DFT results

When a substitutional platinum impurity at the carbon site in 3C-silicon carbide (uncharged) is calculated with r²SCAN, the displacement of Pt from the lattice site is 0.44 Å.